Calculated properties

Within r2SCAN+U, AgMoF6 [P-1] is found to have a 4d orbital population per Ag atom (occupied states) of 9.9, a centroid of the occupied Ag 4d PDOS (E<sub>VBM</sub> = 0) of -1.14 eV, a 4d orbital population per Mo atom (occupied states) of 3.1, a centroid of the occupied Mo 4d PDOS (E<sub>VBM</sub> = 0) of -5.78 eV, a 2p orbital population per F atom (occupied states) of 5.5 and a centroid of the occupied F 2p PDOS (E<sub>VBM</sub> = 0) of -4.87 eV.